First-principles data

## hexagonal GaTe (P6_3/mmc), sheet, 2 layers
PBE+D3(BJ) results
cleaving energy: 0.3 J m⁻²

## Ge2Bi2S2Te3 (Cm)
SevenNet-0 (machine-learned potential) results
highest Γ-point phonon frequency of the simulation cell: 243.0 cm⁻¹